According to HSE06 hybrid DFT, infinite-layer SrCuO2 has a density of electronic states g(E) within roughly 0.4 eV on either side of the Fermi level of 0.142 states/eV per atom.
According to PBEsol+DMFT, the tantalum niobium molybdenum carbide Ta4NbMo2C7 in Cm, no. 8 has a maximum PM-phase persistent d-shell moment of 0.133 μ_B and a largest instantaneous d-electron local moment of 1.738 μ_B.
According to GGA-PBEsol, Ag substituting for Ru in MgRu2Ge2 in I4/mmm (1 in 10) has a density of electronic states g(E) within roughly 0.4 eV on either side of the Fermi level of 0.412 states/eV per atom.
At the rev-vdW-DF2 level, the point defect Va_Hf⁰ in hafnium tin sulfide HfSnS4 in P-3m1, no. 164 (36-site supercell, all Δμ = 0 relative to the elemental phases) shows an energy of formation of 7.30 eV.
According to r2SCAN meta-GGA, the point defect Va_Pt⁰ (site 2 of 5) in intermetallic MnPt14Pd in P4/mmm, no. 123 (32-atom host supercell) (remark: doubtful) has a total magnetic moment per cell of 13.73 μ_B.
At the GGA-PBEsol level, a neutral S vacancy in Sc2SbS in R3m (28-atom cell) shows a density of electronic states g(E) within roughly 0.4 eV on either side of the Fermi level of 0.697 states/eV per atom.
At the DFT-LDA level, a 2D form of S4 Te1 Zr1 in C2/m, no. 12 (5 layers thick) shows an ionization potential of 6.08 eV.
At the OFR2 level, a neutral Ge vacancy (next to 4 Sn) in SnGe3Si in P1 (30-atom cell) shows a density of electronic states g(E) within roughly 0.4 eV on either side of the Fermi level of 0.219 states/eV per atom.